Calculated properties

When Al₃B₃Sb₄As₂ [P3m1, #156] (ε_biax = -1.6% in the (0001) plane) is calculated with r2SCAN+SOC, the density of states within about 0.4 eV of the Fermi level is 0.120 states/eV per atom, the energy relative to the unstrained cell is 5.902 meV/atom and the mean in-plane stress, positive in tension is -2.656 GPa. When BaCaMnCoO₅ [I4/mmm, #139] is calculated with PBEsol, the density of states within about 0.4 eV of the Fermi level is 0.457 states/eV per atom, the spin polarisation near the Fermi level is -34.72 % and the largest spin moment on one atom is 2.997 μB.